Computed values

Task: estimate the r²SCAN result for an In atom (bonded to 6 O; to 5 O without the defect; 2.81 Å from the defect) at interstitial H (charge +1; as a hydroxyl; nearest metals Zn at 2.4 Å, Ga at 2.5 Å, Ga at 2.6 Å, In at 2.8 Å and In at 3.0 Å) in low-density non-crystalline InGaZnO$_4$ (mass density 4.75 g/cm³) (remark: such values missed their lab check, which had only other elements; a learned potential made the glass; includes a lasting rearrangement of the glass).
Answer: ¹¹⁵In quadrupolar coupling constant C_Q 238 MHz and EFG tensor asymmetry 0.89